Simulation summary

PET-OMat-S (machine-learned potential) predicts that a (001)-oriented surface of orthorhombic TiZr2C3 in Immm, #71 (film thickness 9.7 Å) has an E_surf of 2.81 J/m2. DFT (PBEsol) gives a (010)-oriented surface of orthorhombic CuAuSb in Pmm2, #25 (film thickness 14.7 Å) an E_surf of 0.75 J/m2.